DFT results

VS2 (R3m) (-1.2% uniaxial strain parallel to [1-100]) was studied in r2SCAN+D3(BJ), where its mean transverse strain equals 0.268 %.